Computed values

Calculations on SrNiTeO6 [P312] (at 300 K) with r²SCAN+U yield a frequency below which heat is carried in 100 nm grains (50%) of 92 cm-1 and a frequency below which heat is carried in 100 nm grains (90%) of 249 cm-1.
With r²SCAN, we obtain for MgHgO₂ [R3̄m, rhombohedral] (at 600 K) a frequency below which heat is carried in 100 nm grains (50%) of 106 cm-1 and a frequency below which heat is carried in 100 nm grains (90%) of 273 cm-1.
Calculations on NaSnN [P6₃mc, hexagonal] (at 600 K) with r²SCAN+rVV10 yield a frequency below which heat is carried in 100 nm grains (50%) of 105 cm-1 and a frequency below which heat is carried in 100 nm grains (90%) of 165 cm-1.
With r²SCAN+rVV10, we obtain for Pt₂SeS₃ [C2/m, monoclinic] (at 300 K) a frequency below which heat is carried in 100 nm grains (50%) of 84 cm-1 and a frequency below which heat is carried in 100 nm grains (90%) of 140 cm-1.